* tetragonal TlCu₄Se₃ in #123, structure optimized with r2SCAN: DFT-HSE06 G/A (ballistic) across (001) 0.0929 ×10¹⁵ S/m², G/A (ballistic) across (100) 0.276 ×10¹⁵ S/m², G/A (ballistic) across (110) 0.262 ×10¹⁵ S/m², G/A (ballistic) across (101) 0.261 ×10¹⁵ S/m², G/A (ballistic) across (111) 0.255 ×10¹⁵ S/m²
* rhombohedral Sr₂Au₆Ga₃ in #167, structure optimized with r2SCAN: r2SCAN + spin-orbit coupling G/A (ballistic) across (0001) 0.241 ×10¹⁵ S/m², G/A (ballistic) across (101̄0) 0.262 ×10¹⁵ S/m², G/A (ballistic) across (112̄0) 0.264 ×10¹⁵ S/m², G/A (ballistic) across (101̄1) 0.267 ×10¹⁵ S/m²
* LuAlB4 in Cmmm, r2SCAN structure, axes c < a < b: DFT-HSE06 G/A (ballistic) across (111) 0.435 ×10¹⁵ S/m²
* α-Pt₂Si: r2SCAN + spin-orbit coupling (remark: not checked against measurements) G/A (ballistic) across (001) 0.917 ×10¹⁵ S/m², G/A (ballistic) across (100) 0.477 ×10¹⁵ S/m², G/A (ballistic) across (110) 0.514 ×10¹⁵ S/m², G/A (ballistic) across (101) 0.659 ×10¹⁵ S/m², G/A (ballistic) across (111) 0.595 ×10¹⁵ S/m², orientation-averaged ballistic conductance per unit area 0.653 ×10¹⁵ S/m²
* alpha-La₃Al₁₁, r2SCAN-optimized geometry with lattice parameters a < b < c: DFT-r2SCAN G/A (ballistic) across (001) 0.294 ×10¹⁵ S/m², G/A (ballistic) across (100) 0.283 ×10¹⁵ S/m², G/A (ballistic) across (010) 0.295 ×10¹⁵ S/m², G/A (ballistic) across (110) 0.287 ×10¹⁵ S/m², G/A (ballistic) across (101) 0.284 ×10¹⁵ S/m², G/A (ballistic) across (011) 0.301 ×10¹⁵ S/m²
* LaPd in Cmcm: RPBE (remark: not checked against measurements) G/A (ballistic) across (111) 0.624 ×10¹⁵ S/m², orientation-averaged ballistic conductance per unit area 0.580 ×10¹⁵ S/m²
* orthorhombic LuNiSi₂ in #63, structure optimized with r2SCAN, axes chosen so that b > c > a: DFT-HSE06 G/A (ballistic) across (001) 0.586 ×10¹⁵ S/m², G/A (ballistic) across (100) 0.539 ×10¹⁵ S/m², G/A (ballistic) across (010) 0.415 ×10¹⁵ S/m², G/A (ballistic) across (110) 0.540 ×10¹⁵ S/m², G/A (ballistic) across (101) 0.550 ×10¹⁵ S/m², G/A (ballistic) across (011) 0.582 ×10¹⁵ S/m²
* cubic MgAg₂In in #225: DFT-r2SCAN (remark: not checked against measurements; the lattice has imaginary phonons at 295 K in one or more functionals) G/A (ballistic) across (001) 0.617 ×10¹⁵ S/m², G/A (ballistic) across (110) 0.608 ×10¹⁵ S/m², G/A (ballistic) across (111) 0.633 ×10¹⁵ S/m², orientation-averaged ballistic conductance per unit area 0.618 ×10¹⁵ S/m²
* Ta3Ge in I-4, r2SCAN structure: r2SCAN + spin-orbit coupling G/A (ballistic) across (001) 0.160 ×10¹⁵ S/m², G/A (ballistic) across (100) 0.180 ×10¹⁵ S/m², G/A (ballistic) across (110) 0.180 ×10¹⁵ S/m², G/A (ballistic) across (101) 0.165 ×10¹⁵ S/m², G/A (ballistic) across (111) 0.169 ×10¹⁵ S/m²
* orthorhombic Ba₃Hg₁₀In in #71, r2SCAN-optimized geometry with lattice parameters a < b < c: r2SCAN + spin-orbit coupling G/A (ballistic) across (111) 0.245 ×10¹⁵ S/m²
* CaAu in Cmcm, r2SCAN structure, axes a < c < b: DFT-PBEsol G/A (ballistic) across (001) 0.635 ×10¹⁵ S/m², G/A (ballistic) across (100) 0.403 ×10¹⁵ S/m², G/A (ballistic) across (010) 0.480 ×10¹⁵ S/m², G/A (ballistic) across (110) 0.422 ×10¹⁵ S/m², G/A (ballistic) across (101) 0.571 ×10¹⁵ S/m², G/A (ballistic) across (011) 0.620 ×10¹⁵ S/m²
* tetragonal PtHg₂ in #123, structure optimized with r2SCAN: DFT-r2SCAN (remark: the lattice has imaginary phonons at 295 K in one or more functionals) G/A (ballistic) across (001) 0.536 ×10¹⁵ S/m², G/A (ballistic) across (100) 0.540 ×10¹⁵ S/m², G/A (ballistic) across (110) 0.663 ×10¹⁵ S/m², G/A (ballistic) across (101) 0.500 ×10¹⁵ S/m², G/A (ballistic) across (111) 0.486 ×10¹⁵ S/m²
* B2 ScPt in Pm-3m, r2SCAN structure: LAK (remark: the lattice has imaginary phonons at 295 K in one or more functionals) G/A (ballistic) across (001) 0.857 ×10¹⁵ S/m², G/A (ballistic) across (110) 1.01 ×10¹⁵ S/m², G/A (ballistic) across (111) 1.10 ×10¹⁵ S/m²
* D022 Al3Ti in I4/mmm, r2SCAN structure: LAK G/A (ballistic) across (001) 0.501 ×10¹⁵ S/m², G/A (ballistic) across (100) 0.550 ×10¹⁵ S/m², G/A (ballistic) across (110) 0.495 ×10¹⁵ S/m², G/A (ballistic) across (101) 0.546 ×10¹⁵ S/m², G/A (ballistic) across (111) 0.505 ×10¹⁵ S/m²
* cubic Cu in #225: r2SCAN (VASP) (remark: not checked against measurements) G/A (ballistic) across (001) 1.11 ×10¹⁵ S/m², G/A (ballistic) across (110) 1.17 ×10¹⁵ S/m², G/A (ballistic) across (111) 1.12 ×10¹⁵ S/m², orientation-averaged ballistic conductance per unit area 1.14 ×10¹⁵ S/m²
* L12 MgAg3 in Pm-3m: r2SCAN + spin-orbit coupling (remark: not checked against measurements) G/A (ballistic) across (001) 0.830 ×10¹⁵ S/m², G/A (ballistic) across (110) 0.895 ×10¹⁵ S/m², G/A (ballistic) across (111) 0.876 ×10¹⁵ S/m², orientation-averaged ballistic conductance per unit area 0.868 ×10¹⁵ S/m²
* orthorhombic W₂CoB₂ in #71: DFT-PBEsol (remark: not checked against measurements) G/A (ballistic) across (111) 0.720 ×10¹⁵ S/m², orientation-averaged ballistic conductance per unit area 0.700 ×10¹⁵ S/m²
* stannite-type Cu₂ZnGeTe₄, structure optimized with r2SCAN: r2SCAN + spin-orbit coupling (remark: without dispersion, so weakly bound layers or chains may lie too far apart; its Fermi surface is small, so slight doping could change this greatly; it has a gap, or nearly one, in some functional, so may be no metal) G/A (ballistic) across (001) 0.0193 ×10¹⁵ S/m², G/A (ballistic) across (100) 0.0206 ×10¹⁵ S/m², G/A (ballistic) across (110) 0.0222 ×10¹⁵ S/m², G/A (ballistic) across (101) 0.0219 ×10¹⁵ S/m², G/A (ballistic) across (111) 0.0230 ×10¹⁵ S/m²
* hexagonal ScRuSi in #189, structure optimized with r2SCAN: DFT-PBEsol G/A (ballistic) across (0001) 0.439 ×10¹⁵ S/m², G/A (ballistic) across (101̄0) 0.116 ×10¹⁵ S/m², G/A (ballistic) across (112̄0) 0.116 ×10¹⁵ S/m², G/A (ballistic) across (101̄1) 0.387 ×10¹⁵ S/m²
* ZrCuGe in Pnma, r2SCAN structure, axes b < a < c: DFT-HSE06 G/A (ballistic) across (001) 0.309 ×10¹⁵ S/m², G/A (ballistic) across (100) 0.441 ×10¹⁵ S/m², G/A (ballistic) across (010) 0.336 ×10¹⁵ S/m², G/A (ballistic) across (110) 0.356 ×10¹⁵ S/m², G/A (ballistic) across (101) 0.411 ×10¹⁵ S/m², G/A (ballistic) across (011) 0.331 ×10¹⁵ S/m²
* orthorhombic Pd₂Ga in #62, relaxed using the r2SCAN functional, b the shortest axis and c the longest: LAK G/A (ballistic) across (111) 0.610 ×10¹⁵ S/m²
* cubic Li₂AgIn in #216, structure optimized with r2SCAN: DFT-r2SCAN G/A (ballistic) across (001) 0.775 ×10¹⁵ S/m², G/A (ballistic) across (110) 0.752 ×10¹⁵ S/m², G/A (ballistic) across (111) 0.776 ×10¹⁵ S/m²
* orthorhombic PdSn in #62, relaxed using the r2SCAN functional, b the shortest axis and c the longest: DFT-r2SCAN G/A (ballistic) across (001) 0.370 ×10¹⁵ S/m², G/A (ballistic) across (100) 0.451 ×10¹⁵ S/m², G/A (ballistic) across (010) 0.452 ×10¹⁵ S/m², G/A (ballistic) across (110) 0.474 ×10¹⁵ S/m², G/A (ballistic) across (101) 0.455 ×10¹⁵ S/m², G/A (ballistic) across (011) 0.442 ×10¹⁵ S/m²
* pyrite-type OsO₂, structure optimized with r2SCAN: DFT-r2SCAN G/A (ballistic) across (001) 0.510 ×10¹⁵ S/m², G/A (ballistic) across (110) 0.504 ×10¹⁵ S/m², G/A (ballistic) across (111) 0.500 ×10¹⁵ S/m²
* cubic LiPtIn₂ in #225, structure optimized with r2SCAN: DFT-PBEsol G/A (ballistic) across (001) 0.631 ×10¹⁵ S/m², G/A (ballistic) across (110) 0.618 ×10¹⁵ S/m², G/A (ballistic) across (111) 0.638 ×10¹⁵ S/m²
* orthorhombic TaPt₂ in #63, r2SCAN-relaxed structure, c < b < a: LAK G/A (ballistic) across (111) 0.468 ×10¹⁵ S/m²
* chalcopyrite TlCuSe₂, structure optimized with r2SCAN: DFT-PBEsol (remark: its Fermi surface is small, so slight doping could change this greatly; it has a gap, or nearly one, in some functional, so may be no metal) G/A (ballistic) across (001) 0.0178 ×10¹⁵ S/m², G/A (ballistic) across (100) 0.0186 ×10¹⁵ S/m², G/A (ballistic) across (110) 0.0187 ×10¹⁵ S/m², G/A (ballistic) across (101) 0.0190 ×10¹⁵ S/m², G/A (ballistic) across (111) 0.0190 ×10¹⁵ S/m²
* orthorhombic SrPdIn in #62, relaxed using the r2SCAN functional, b the shortest axis and c the longest: DFT-PBEsol G/A (ballistic) across (001) 0.290 ×10¹⁵ S/m², G/A (ballistic) across (100) 0.325 ×10¹⁵ S/m², G/A (ballistic) across (010) 0.505 ×10¹⁵ S/m², G/A (ballistic) across (110) 0.497 ×10¹⁵ S/m², G/A (ballistic) across (101) 0.316 ×10¹⁵ S/m², G/A (ballistic) across (011) 0.474 ×10¹⁵ S/m²
* Rh3Se8 in R-3, r2SCAN structure: LAK G/A (ballistic) across (0001) 0.0760 ×10¹⁵ S/m², G/A (ballistic) across (101̄0) 0.244 ×10¹⁵ S/m², G/A (ballistic) across (112̄0) 0.241 ×10¹⁵ S/m², G/A (ballistic) across (101̄1) 0.204 ×10¹⁵ S/m²
* Heusler LuCu2In in Fm-3m: r2SCAN + spin-orbit coupling (remark: not checked against measurements) G/A (ballistic) across (001) 0.525 ×10¹⁵ S/m², G/A (ballistic) across (110) 0.534 ×10¹⁵ S/m², G/A (ballistic) across (111) 0.570 ×10¹⁵ S/m², orientation-averaged ballistic conductance per unit area 0.544 ×10¹⁵ S/m²
* Hg3Tl in Pm-3m, r2SCAN structure: LAK G/A (ballistic) across (001) 0.505 ×10¹⁵ S/m², G/A (ballistic) across (110) 0.513 ×10¹⁵ S/m², G/A (ballistic) across (111) 0.522 ×10¹⁵ S/m²
* CaNiGe2 in Cmcm, r2SCAN structure, axes c < a < b: DFT-PBEsol G/A (ballistic) across (111) 0.622 ×10¹⁵ S/m²